W diffusion in bulk fcc Rh by GGA-PBEsol (remark: the same calculation in r2SCAN missed its lab check) => migration energy of the W–vacancy pair on Rh sites 2.48 eV